Compound; Symmetry; Case; measured; Theory; Result
Li3Nb2VO6; Cmcm; -; -; r²SCAN; net moment 0.00 μB per atom
ScZr5ZnSb; Immm; -; -; r²SCAN+rVV10; "shear modulus 50 GPa; Young's modulus 128 GPa"
Nb2SnC; P-3m1; -; Nb2SnC (P63/mmc): density = 8.4 g/cm³ (theoretical density from lattice parameters); r²SCAN; "density 7.71 g/cm³; energy above competing phases 108 meV/atom; cohesive energy 6.31 eV/atom; states at Fermi level 0.40 per eV per atom"
Cu29Se4; P4mm; -; -; r²SCAN+rVV10; net moment 0.00 μB per atom
Ti2WO7; P2_1/m; -; -; r²SCAN+rVV10; "density 5.57 g/cm³; energy above competing phases 50 meV/atom; cohesive energy 6.73 eV/atom"
Ba2Ta2O7; Fd-3m; (211) surface; -; r²SCAN; ionization potential 4.63 eV
TlZn3RhSe5; P3m1; -; -; HSE06; energy of formation -0.73 eV per atom
KZr2Ir2Pt2AlAs2(0001) surface; R-3m; -; -; r²SCAN; work function 1.00 eV
CsPt3Ga4; P4/mmm; -; -; r²SCAN; volume 23.0 Å³ per atom
GaClF2; C2/m; -; -; HSE06+D3; volume 16.2 Å³ per atom
SrCaEr6Ir14Si14; P4mm; -; -; r²SCAN; "density 11.39 g/cm³; states at Fermi level 0.332 per eV per atom"
EuIn16Ga18GeAs36; Pm; -; -; r²SCAN+rVV10; "density 5.48 g/cm³; energy above competing phases 55 meV/atom; cohesive energy 3.33 eV/atom"
Ni3Rh3Ge2As2; Amm2; -; -; r²SCAN; "density 8.55 g/cm³; cohesive energy 4.74 eV/atom; states at Fermi level 0.389 per eV per atom"
CsCdP; Cmcm; -; -; HSE06; theoretical least direct gap 1.69 eV
Ni8Al2P(001) surface; I4/mmm; no spin; -; r²SCAN; work function 5.27 eV
LiAs3O8; C2/c; -; -; r²SCAN+rVV10; "shear modulus 113 GPa; Young's modulus 282 GPa"